Simulation summary

formula & system & functional & remark & Arrhenius E_a for molecular desorption at 250 °C [eV] & decadic logarithm of the molecular desorption rate constant in s⁻¹ at 150 °C & decadic logarithm of the molecular desorption rate constant in s⁻¹ at 250 °C & decadic logarithm of the molecular desorption rate constant in s⁻¹ at 350 °C \\
\hline
amorphous SiO2 with 4.1 OH/nm² & (2,4-dimethylpentadienyl)(ethylcyclopentadienyl)ruthenium adsorbed on a full inhibitor layer of butylphosphonic acid (bound by BuPO3H2 + OH* → PC4H10O3* + H2O; 3.4 per nm²), less one molecule per cell,, 1.45 nm² cell & transition-state theory on optB88-vdW//r2SCAN+rVV10 & not checked against measurements; one patch of a glass that a learned potential made; the slab has a lower form; with estimated vibrations & 1.20 & 4.6 & 7.3 & 9.2 \\
clean (0001) facet of Ru & tetrakis(dimethylamido)hafnium adsorbed on a full inhibitor layer of trichloro(propyl)silane (bound by Si(nPr)Cl3 → SiC3H7Cl* + 2 Cl*; 1.3 per nm²), less one molecule per cell,, 1.57 nm² cell & transition-state theory on rev-vdW-DF2//r2SCAN+rVV10 & not checked against measurements; the inhibitors move aside, over an unknown barrier; with estimated vibrations & 3.32 & -16.0 & -8.5 & -3.3 \\
non-crystalline Si3N4 with 4.3 surface NH2 and 4.3 surface NH per square nanometer & dimethylbis(methylcyclopentadienyl)hafnium adsorbed on a full inhibitor layer of acetic acid (bound by AcOH + NH2* → C2H3O2* + NH3; 4.3 per nm²), less one molecule per cell,, 1.16 nm² cell & transition-state theory on rev-vdW-DF2//r2SCAN+rVV10 & not checked against measurements; crowded by its periodic images; one patch of a glass that a learned potential made; the slab has a lower form; with estimated vibrations & 0.73 & 9.6 & 11.3 & 12.4 \\